First-principles data

* ZnHg4SeTe4 (R3m): PET-OMAD-S (machine-learned potential) formation energy -0.2 eV/atom
* Zr5Ru (Cmmm): LDA (remark: doubtful: it includes the strain energy of another functional's geometry) formation energy -0.2 eV/atom
* Cu4PtCoMg2 (I4/mmm): MS-B86bl (remark: not the ground state) formation energy -0.2 eV/atom
* TaAgZn2 (P4mm): PET-OMat-S (machine-learned potential) formation energy 0.0 eV/atom
* NiTa (P4/nmm): LAK formation energy -0.2 eV/atom
* In2MgSr (Fm-3m): TPSS formation energy -0.3 eV/atom
* C3Si11 (R3m): HSE (remark: doubtful: it includes the strain energy of another functional's geometry) formation energy 0.3 eV/atom
* Ir2LiGe2 (I4/mmm): r²SCAN formation energy -0.4 eV/atom
* ZrLi2Na2O4 (C2/m): mBEEF (remark: doubtful: it includes the strain energy of another functional's geometry) formation energy -2.6 eV/atom
* TlPtHfLi (F-43m): r²SCAN formation energy -0.6 eV/atom
* Zn2AuY3 (P-3m1): r²SCAN formation energy -0.6 eV/atom
* NiK2F2Br2 (C2/m): GGA-PBEsol formation energy -1.8 eV/atom